Simulation summary

According to LAK, Ta4TiZrSi12 (space group P2) has a density of states within about 0.4 eV of the Fermi level of 0.233 states/eV per atom.

According to LAK, TaBe12 (space group I4/mmm) has a density of states within about 0.4 eV of the Fermi level of 0.165 states/eV per atom.

At the GGA-PBE level, spinel Ti2CuS4 (remark: doubtful) shows a density of states within about 0.4 eV of the Fermi level of 0.480 states/eV per atom.

According to GGA-PBEsol, Cu2TiZr (space group P4mm) has a density of states within about 0.4 eV of the Fermi level of 1.116 states/eV per atom, a spin polarisation near the Fermi level of -0.13 % and a largest spin moment on one atom of 0.585 μB.

At the PBE+SOC level, SnGe3 (space group Cm) ([001], [100] shear strain component = +3%) shows a density of states within about 0.4 eV of the Fermi level of 0.102 states/eV per atom.

At the r²SCAN level, Ti2TaHf3N6 (space group C2/m) shows a density of states within about 0.4 eV of the Fermi level of 0.411 states/eV per atom.

According to WC, TiZrSi4 (space group C2/m) has a density of states within about 0.4 eV of the Fermi level of 0.314 states/eV per atom.

At the DFT-LDA level, Sc5Al2P7 (space group C2/m) shows a density of states within about 0.4 eV of the Fermi level of 0.177 states/eV per atom.

At the GGA-PBEsol level, NbTaC2 (space group P-6m2) (33% unlike-species pairs, P-6m2 ordering) (remark: doubtful) shows a density of states within about 0.4 eV of the Fermi level of 0.450 states/eV per atom.

According to revPBE, TiSnSe3Te (space group P2_1/m) has a density of states within about 0.4 eV of the Fermi level of 0.407 states/eV per atom.

According to LAK, In7Au4Sb (space group Amm2) has a density of states within about 0.4 eV of the Fermi level of 0.329 states/eV per atom.

According to LDA+U, InCu3O2 (space group Cmme) has a density of states within about 0.4 eV of the Fermi level of 0.185 states/eV per atom.

According to PBEsol+SOC, WTa6C7 (space group C2/m) has a density of states within about 0.4 eV of the Fermi level of 0.351 states/eV per atom.

At the GGA-PBE level, WMo3N2 (space group Cm) shows a density of states within about 0.4 eV of the Fermi level of 0.617 states/eV per atom.

According to DFT-LDA, Cu2SSe (space group P3m1) (biaxial ε∥ = +0.75%, (0001) plane) has a density of states within about 0.4 eV of the Fermi level of 0.308 states/eV per atom, an energy relative to the unstrained cell of 1.062 meV/atom and a mean in-plane stress, positive in tension of 1.489 GPa.

At the PBE+D3(BJ) level, W3ReS4Se4 (space group P3m1) (at 4 GPa) shows a density of states within about 0.4 eV of the Fermi level of 0.227 states/eV per atom.

At the GGA-PBE level, Mo2WTaS8 (space group Pmm2) (uniaxially strained by +1.2% along [100]) shows a density of states within about 0.4 eV of the Fermi level of 0.215 states/eV per atom.

At the r²SCAN level, CrZr10Sb5 (space group I422) shows a density of states within about 0.4 eV of the Fermi level of 0.742 states/eV per atom.

According to GGA-PBE, Ta3Ti3C4Si2 (space group P3m1) has a density of states within about 0.4 eV of the Fermi level of 0.371 states/eV per atom.

At the GGA-PBEsol level, WV (space group R-3m) (remark: doubtful) shows a density of states within about 0.4 eV of the Fermi level of 0.834 states/eV per atom.

At the rSCAN level, Zn2Ni9Nb (space group P4/mmm) (remark: doubtful) shows a density of states within about 0.4 eV of the Fermi level of 0.654 states/eV per atom and a spin polarisation near the Fermi level of -49.18 %.

At the WC level, Fe3GaB (space group Pm-3m) (spins alternating (111) planes) shows a density of states within about 0.4 eV of the Fermi level of 1.044 states/eV per atom and a largest spin moment on one atom of 1.283 μB.

According to AM05, V3O4 (space group Fd-3m) (+2.4% biaxial strain in the (001) plane, other dimensions held) has a density of states within about 0.4 eV of the Fermi level of 0.857 states/eV per atom, a spin polarisation near the Fermi level of 65.59 % and a largest spin moment on one atom of 2.204 μB.

According to rSCAN, Mn3HgTe4 (space group P-3m1) (antiferromagnetic order between adjacent (10-10) planes) has a density of states within about 0.4 eV of the Fermi level of 0.514 states/eV per atom and a largest spin moment on one atom of 4.054 μB.